formula & space group & case & functional & remark & equilibrium activation energy Q for diffusion via Nb vacancies in the Nb-rich limit, measured from its lowest-energy site [eV] & Si-rich equilibrium activation enthalpy of diffusion via V_Nb, with its most stable site as the zero of energy [eV] \\
\hline
NbSi2 & P6222 & dissolved W, rich limits set by the pure elements or spontaneous vacancies, ignoring other compounds & RPBE on r2SCAN geometries & the same calculation in r2SCAN missed its lab check & 8.52 & 6.94 \\